Calculated properties

Calculations on Ta4VB5 in Cmcm, orthorhombic with GGA-PBE yield a ΔHf of -0.81 eV per atom.
With HSE06 hybrid DFT, we obtain for CsLuCdS3 in R3m, rhombohedral a calculated lowest direct bandgap of 3.26 eV.
Calculations on MnCr2O2F4 in P42/mnm, tetragonal with r2SCAN+U+rVV10 yield a volume per atom of 11.2 A^3/atom.
With r2SCAN meta-GGA, we obtain for Sc2CrBe3 in P63/mmc (no spin) a G of 34 GPa and a Young modulus of 91 GPa.
Calculations on CsAlAs2S5 in C2 with an optimally tuned hybrid (PBE-based) yield a tuned amount of Fock exchange in the short range of 25.2 % and a spread of the Wannier function used for tuning of 2.26 Å².
Calculations on Co3Hf3SbTe3 in R3m with r2SCAN+rVV10 yield a calculated Eg of 0.00 eV.
Calculations on holmium oxychloride (HoOCl) in Pmmn, orthorhombic with HSE06 hybrid DFT (remark: 4f levels left out) yield a calculated lowest direct bandgap of 6.53 eV.
Calculations on BaMg2O3 in Immm, orthorhombic with r2SCAN meta-GGA yield a calculated lowest direct bandgap of 4.03 eV.
Calculations on CsInSe2 in Immm with r2SCAN+rVV10 yield a ΔHf of -1.12 eV per atom.
With r2SCAN meta-GGA, we obtain for RuPt2Al3 in P-3m1, trigonal a volume per atom of 13.9 A^3/atom.
Calculations on Li4Ni3Fe4O11 in C2/m, monoclinic (transition: Néel) with r2SCAN+U linear response, Monte Carlo yield an AFM transition temperature T_N from linear-response Jij of 335 K.
Calculations on NpOsPd in P3m1, trigonal with GGA-PBE yield a volume per atom of 18.3 A^3/atom.
With GGA-PBE, we obtain for TaFe3B2 in P6/mmm, hexagonal (non-spin-polarized) a G of 149 GPa and a Young modulus of 380 GPa.
With r2SCAN meta-GGA, we obtain for Ni8Os6Be15 in Fm-3m, cubic (non-spin-polarized) a ΔHf of -0.34 eV per atom.
With r2SCAN meta-GGA, we obtain for CsNiO2 in I4/mcm, tetragonal a density of 5.43 g/cm^3, an energy relative to the most stable decomposition products of 362 meV per atom, an E_coh of 3.72 eV per atom and a D(EF) of 0.44 per eV per atom.
Calculations on Pa3HfS4 in Pm-3m with r2SCAN meta-GGA yield a density of 10.43 g/cm^3, an energy relative to the most stable decomposition products of 94 meV per atom, an E_coh of 6.29 eV per atom and a D(EF) of 1.05 per eV per atom.
Calculations on Ba2InS3Cl in Amm2 with r2SCAN+rVV10 yield a net spin moment of 0.00 μB/atom.
With GGA-PBE, we obtain for Al2VO4 in Imma, orthorhombic a density of 3.98 g/cm^3, an energy relative to the most stable decomposition products of 227 meV per atom and an E_coh of 6.00 eV per atom.
With r2SCAN meta-GGA, we obtain for lithium ozonide (LiO3) in P42nm, tetragonal a ΔHf of -0.60 eV per atom.
With r2SCAN meta-GGA, we obtain for rock-salt nickel(II) oxide (bands: r2scan) a bandwidth W of the frontier d manifold of 4.44 eV, a largest transfer integral within the frontier d-band manifold of 0.364 eV and an energy spread of the frontier d-orbital levels of 1.49 eV.
With r2SCAN meta-GGA, we obtain for Co2Al3V5O20 in Cmcm a net spin moment of 0.00 μB/atom.
With r2SCAN+U, we obtain for Ga2V3O8 in C2/m, monoclinic a net spin moment of 0.00 μB/atom.
Calculations on CuBrCl5 in P-1 with GGA-PBE yield a ΔHf of -0.24 eV per atom.
Calculations on LaF2 in Fm-3m with GGA-PBE yield a net spin moment of 0.00 μB/atom.